Computed values

initially uncovered monoclinic-phase HfO2 (-111) facet following adsorption of 1.5 HCl per square nanometre, 1.31 nm² cell
functional: r²SCAN+rVV10
remark: from a provisional projection
avg. ICOHP (Hf–O back bonds, intact), before modification, surface Hf binding 1 added Cl: -4.89 eV
back-bond strength as mean ICOHP after modification, intact Hf–O bonds of surface Hf bonded to 1 added Cl: -4.31 eV